Mg3Hg12RuS16 (space group I-43m), (310) surface; r2SCAN (remark: perhaps lowered by a distortion); surface energy per unit area 0.3 J/m²
hexagonal Zr₅Ge₃(10-12) surface (space group P6₃/mcm); PBEsol; surface energy per unit area 1.9 J/m²